## La2Au3Ga4Al in P-4m2
DFT-r2SCAN results
absorption cross section per unit volume of a small sphere in water from 400 to 700 nm: 16 μm²/μm³
absorption cross section per unit volume of a small sphere in water from 700 to 1350 nm: 6.6 μm²/μm³

## LaZn2In2 in I4/mmm
DFT-r2SCAN results
absorption cross section per unit volume of a small sphere in water from 400 to 700 nm: 12 μm²/μm³
absorption cross section per unit volume of a small sphere in water from 700 to 1350 nm: 4.6 μm²/μm³

## MnAuAl2 in P4/mmm
DFT-r2SCAN results
absorption cross section per unit volume of a small sphere in water from 400 to 700 nm: 14 μm²/μm³
absorption cross section per unit volume of a small sphere in water from 700 to 1350 nm: 4.2 μm²/μm³

## Y3CuAl2 in P4/mmm
DFT-r2SCAN results
absorption cross section per unit volume of a small sphere in water from 400 to 700 nm: 14 μm²/μm³
absorption cross section per unit volume of a small sphere in water from 700 to 1350 nm: 5.0 μm²/μm³